DFT results

DFT-LDA run on TiNb2C2 (R-3m, rhombohedral) (remark: doubtful: it includes the strain energy of another functional's geometry) finished: energy of formation = -0.75 eV/atom